Simulation summary

r2SCAN+rVV10 gives a free-standing (011) film of 8 cation layers cut from polar orthorhombic (Pca21) Hf0.5Zr0.5O2 (polar axis c, Hf and Zr in alternate planes, 1×2 cell, with 3 × (OH⁻ added on the positive face and H⁺ added on the negative face) per 75 Å² cell) (remark: not checked against measurements; it may have no barrier to the lower form; sensitive to the arrangement of H; only metastable) a vacuum-level shift on going from the negatively to the positively polarised face of 0.07 eV.